Rh₂V₃ in No. 139; DFT (r2SCAN); formation energy per atom: -0.30 eV per atom
KMnW2O8 in C2/m; r2SCAN+U; theoretical Eg (direct): 1.93 eV; theoretical band gap with SOC: 1.92 eV
AlRhZr₄ in No. 97; DFT (r2SCAN); formation energy per atom: -0.46 eV per atom
BrI₂Np in No. 12; r2SCAN+rVV10; formation energy per atom: -1.52 eV per atom
CaNiO₉P₂Sn in No. 62; r2SCAN+U; energy separation to the next valence band of the same spin: 0.00 eV
AuHfPtRh in No. 119; DFT (r2SCAN); free-carrier plasma energy without interband screening: 4.76 eV; lowest principal unscreened plasma frequency: 4.30 eV; position of the lowest plasmon resonance: 20.91 eV; solar absorptance of an opaque sample: 45 %; daylight transmission at 10 nm thickness: 23 %; hyperbolic bandwidth: 0.00 eV
CaO₄Ti₂ in No. 59; r2SCAN+U; formation energy per atom: -3.23 eV per atom
Ca₇CuO₁₂Pt₂ in No. 5; DFT (r2SCAN); average copper spin moment with its induced spin polarisation included: 1 Bohr magnetons
HfNi₅ in No. 191; DFT (r2SCAN); Hf-site Vzz: 25.7 ×10²¹ V/m²; EFG asymmetry parameter η at the Hf site: 0.00; abs(CQ) for Hf: 2098 MHz; frequency of the uppermost Hf NQR line: 450 MHz
Ni₄Rh in No. 87; DFT (r2SCAN) (remark: metallic, and in good metals electrons carry most of the heat); Pugh's ratio B/G: 2.17; longitudinal sound velocity: 6.05 km s⁻¹; transverse acoustic velocity: 3.23 km s⁻¹; Debye velocity: 3.61 km s⁻¹; Debye characteristic temperature: 479 K; minimum lattice thermal conductivity κ_min: 1.4 W/m-K
CoLaP₂Ru in No. 119; DFT (r2SCAN); elastic stiffness C11: 276 GPa; elastic stiffness C12: 98.3 GPa; elastic stiffness C13: 86.0 GPa; elastic stiffness C33: 154 GPa; elastic stiffness C44: 47.9 GPa; elastic stiffness C66: 121 GPa
Cl₇Mo₂O₂Tl in No. 59; r2SCAN+U+rVV10; Pugh's ratio B/G: 1.80; longitudinal sound velocity: 2.69 km s⁻¹; transverse acoustic velocity: 1.52 km s⁻¹; Debye velocity: 1.69 km s⁻¹; Debye characteristic temperature: 174 K; minimum lattice thermal conductivity κ_min: 0.38 W/m-K